According to r2SCAN, a pair made of oxygen-site carbon and oxygen-site carbon in quartz (SiO2) in P3221 (lowest formation energy configuration for each q) (remark: depends on the cell's size; not checked against measurements) has a minimum principal component of the elastic dipole tensor for q = 0 (positive = expansive) of -9.6 eV, a middle principal value of the elastic dipole tensor P_ij at q = 0 (positive = expands the crystal) of 0.7 eV and a largest principal value of the elastic dipole tensor in charge state 0 (positive for lattice expansion) of 2.4 eV. At the r²SCAN on HSE06 geometries level, Bi on In's site in bixbyite In2O3 in Ia-3 (charge +1, spin 1/2, on the In site with 6 O at a mean 2.19 Å, about C2 symmetry, nucleus: O with 3 In at 2.17 to 2.26 Å and 1 Bi at 2.23 Å, 2.23 Å from the atom with the most spin, mean of 2 alike) (remark: the sign means little, as η is near 1) shows an electric quadrupole interaction constant eQV_zz/h of O-17 of -2.50 MHz. According to PBEsol, a single Co adatom on Al(111) under 3% of biaxial tension (remark: the same calculation in r2SCAN+rVV10 missed its lab check on metal adatoms; the adatom is metastable, as it's lower once it enters or rearranges the surface; it's partly embedded in the top layer) has an atomic adsorption energy with respect to the isolated atom (negative means binding) of -4.871 eV. At the r2SCAN level, aluminum-site yttrium in AlN (aluminum nitride) (overall spin moment 1 μB when the defect charge is +1, 0 μB when it is 0) (remark: one charge would lose its carrier to a band; from an extrapolated curve; such barriers missed their lab check, and real ones can be far lower) shows a Marcus-theory energy barrier to hole capture, initial charge 0 of 0.27 eV. According to r²SCAN on r²SCAN+rVV10 geometries, a Si atom (bonded to 3 O and C, and to O of the surface) of intact adsorbed Si(nPr)(OMe)3 on anatase TiO2(001) hydroxylated to 4.7 terminal OH groups/nm² (surface coverage 0.78 nm⁻²) (remark: the real surface's full reconstruction is left out) has a Bader charge on Si in the ground state of 3.10 e, a Q_Bader of Si (final state, incl. core-hole charge) of 2.89 e and an adsorbate Bader electron gain in the core-hole state (overstates charge transfer) of 0.31. At the r2SCAN level, an In atom (bonded to 5 O; 3.95 Å from the defect) (the lower in shift of 2 such) at an O vacancy (charge +2; the missing O was bonded to 4 In; nearest metals In at 2.1 Å, In at 2.4 Å, In at 2.4 Å, In at 2.7 Å and In at 3.6 Å) in non-crystalline In–Ga–Zn oxide with [In]:[Ga]:[Zn] = 10:1:1 (remark: not checked against measurements; a learned potential made the glass; without the cell's charged background, about 0.2 eV higher per unit of positive charge; with the core hole its sign may differ) shows an In 1s XPS binding energy shift (initial-state approximation) referenced to the mean of all In sites in the defect-free film of -0.30 eV and an initial-state indium 1s core-electron binding energy minus that of the same atom without the defect of 0.01 eV. According to harmonic transition-state theory on rev-vdW-DF2, the decomposition of Si3H8* to SiH3SiH2SiH2* + H* over silicon-terminated NiSi2(111) with preadsorbed nickel (15.6 atoms/nm²) (surface cell area 1.15 nm²) (remark: this method missed its lab check on clean surfaces' barriers; an adsorbate has partly split; it may split as it lands) has a log10 k_f(200 °C) in s⁻¹ of 11.1, a log10 k_f(300 °C) in s⁻¹ of 11.5 and a log10 k_f(400 °C) in s⁻¹ of 11.8. According to rev-vdW-DF2, CH3CHI adsorbed on Rh(111) precovered with hexafluoroacetylacetonate at 1.3 per nm² (1.57 nm² cell, hfac: hexafluoroacetylacetonate) (remark: this method missed its lab check on clean surfaces) has an E_f [CH4(g)/HI(g)/H2(g) reference] of 0.07 eV. At the r2SCAN level, ZrO2 in P21/c (baddeleyite structure, axes a < b < c, β = 99°, in shear on (110) along [001], other stresses relaxed) shows an interatomic distance of the most elongated Zr-O neighbor pair at 0% applied shear strain of 2.162 angstrom, an interatomic distance of the most elongated Zr-O neighbor pair at 1.4% applied shear strain of 2.179 angstrom, an interatomic distance of the most elongated Zr-O neighbor pair at 3.5% applied shear strain of 2.205 angstrom, an interatomic distance of the most elongated Zr-O neighbor pair at 7% applied shear strain of 2.257 angstrom, an interatomic distance of the most elongated Zr-O neighbor pair at 8.8% applied shear strain of 2.289 angstrom and an interatomic distance of the most elongated Zr-O neighbor pair at 10.5% applied shear strain of 2.323 angstrom. At the LAK on r²SCAN geometries level, anatase TiO2 (I41/amd) with Si/(Si+Ti) = 1.56% (4.6×10²⁰ cm⁻³) (non-SOC calculation, ordered array of neutral impurities, host at its undoped r2SCAN lattice constants) (remark: not checked against measurements) shows a dopant-induced energy shift of the lowest-lying state split from the valence-band edge of -0.036 eV, a lowest-sublevel spectral weight of the split valence band edge E_v of 44 %, a shift caused by doping in the second lowest of the levels split from the top of the valence band of 0.065 eV and a VBM spectral weight (second split component from the bottom) of 51 %. According to transition-state theory with Eckart tunneling on ωB97M-V//ωB97X-D3(BJ), the gas-phase oxidative addition RhCp + HF → RhHCpF (remark: this method missed its lab check on rates; needs a change of spin, so may be far slower; may be far slower at low pressure) has a high-pressure-limit log₁₀(reaction efficiency per collision) on the singlet PES at 100 °C of -8.0, a high-pressure-limit log₁₀(reaction efficiency per collision) on the singlet PES at 200 °C of -7.1, a high-pressure-limit log₁₀(reaction efficiency per collision) on the singlet PES at 300 °C of -6.5 and a high-pressure-limit log₁₀(reaction efficiency per collision) on the singlet PES at 400 °C of -6.0. At the r2SCAN level, a Ga atom (neighbours O at 1.87, 1.90, 1.93, 2.01 and 2.01 Å; nearest metal Ga at 2.80 Å; 2.31 Å from the defect) at interstitial H (charge +1; as a hydroxyl; nearest metals Ga at 2.3 Å, In at 2.7 Å, Ga at 3.1 Å, In at 3.3 Å and Ga at 3.3 Å) in non-crystalline In-Ga oxide of metal composition In:Ga = 1:2 (remark: not checked against measurements; a learned potential made the glass; without the cell's charged background, about 0.2 eV higher per unit of positive charge; with the core hole its sign may differ) shows a Ga 1s XPS binding energy shift (initial-state approximation) referenced to the mean of all Ga sites in the defect-free film of 0.28 eV and an initial-state gallium 1s core-electron binding energy minus that of the same atom without the defect of 0.34 eV. According to r2SCAN, V2AlC in P63/mmc (MAX-phase structure, in shear on (0001) along [1-100], other stresses relaxed) has a ΔV/V_0 at shear strain γ = 1.4% of 0.0 %, a ΔV/V_0 at shear strain γ = 3.5% of 0.1 %, a ΔV/V_0 at shear strain γ = 7% of 0.4 %, a ΔV/V_0 at shear strain γ = 8.8% of 0.6 %, a ΔV/V_0 at shear strain γ = 10.5% of 0.9 % and a ΔV/V_0 at shear strain γ = 12.2% of 1.2 %. According to transition-state theory on r²SCAN+rVV10, a single Zr adatom at a close-packed step of Ag(100) (remark: this method missed its lab check on barriers; the adatom is metastable, as it's lower once it enters or rearranges the surface; functionals disagree on its spin) has a hop frequency per pathway on the terrace at 25 °C of 720 s⁻¹, a hop frequency per pathway on the terrace at 100 °C of 61000 s⁻¹, a hop frequency per pathway on the terrace at 250 °C of 9.6e+06 s⁻¹ and a hop frequency per pathway on the terrace at 400 °C of 1.6e+08 s⁻¹. At the ωB97M-V//ωB97X-D3(BJ) level, the gas-phase dissociation SbCl2(NEtMe)⁻ → SbCl2 + NEtMe⁻ (remark: not checked against measurements) shows a 0 K dissociation energy of 3.27 eV. According to harmonic transition-state theory on rev-vdW-DF2, the reaction Cu(dmap)* → Cu(CH3N(CH2)CH2CH(CH3)O)* + H* on Al/Cu-terminated θ-CuAl2(101) (dmap: 1-dimethylamino-2-propoxide) (remark: this method missed its lab check on barriers; the surface itself rearranges) has a common logarithm of the rate constant of the back reaction in s⁻¹ per site, at 300 °C and unit coverages of 0.3.